Q: What does optB88-vdW give for NbFeSb [F-43m]?
A: The spin contribution to the Nb magnetic moment is 0.00 μB and the spin contribution to the Fe magnetic moment is 0.00 μB.